First-principles data

* InAlPAs [P3m1], +4.5% uniaxial strain along [11-20]: PET-MAD-S 1.6 (machine-learned potential) lowest optical phonon at the zone centre (negative if imaginary) 74.56 cm⁻¹
* Cd2STe [P3m1, #156]: PET-MAD-S 1.6+D3(BJ) (machine-learned potential) lowest optical phonon at the zone centre (negative if imaginary) 34.83 cm⁻¹
* Li2TaNbO6 [R-3], +1.5% biaxial strain in the (0001) plane: MACE-MPA-0 (machine-learned potential) lowest optical phonon at the zone centre (negative if imaginary) -123.0 cm⁻¹
* Pt2Cu3 [P63/mmc]: PET-OMat-S (machine-learned potential) lowest optical phonon at the zone centre (negative if imaginary) 43.18 cm⁻¹